DFT results

With r²SCAN ΔSCF on r²SCAN+rVV10 geometries, we obtain for an O atom (bonded to Ru, and to Zn of the surface) of intact adsorbed RuO4 on bare amorphous InGaZnO4 (coverage 0.86 per nm²) (remark: not checked against measurements; one small patch, and a learned potential made the glass; less sure, as electrons probably drifted into a level that the hole pulls down) a core-level O 1s binding-energy shift (relative to O bonded to Ru in gaseous RuO4) of -2.48 eV and a final-state (screening) part of the O 1s shift (relative to O bonded to Ru in gaseous RuO4) of -2.54 eV.